Zr6Sn2O (space group Fm-3m) by DFT (PBEsol) → formation enthalpy -0.92 eV/atom
LiBa4AgC2O10 (space group #121) by DFT (PBEsol) → bulk modulus B0 73 GPa